DFT results

1. Na3Sn2ClF6 (R-3c): PBE+D3 cell volume per atom 17.1 Å³/atom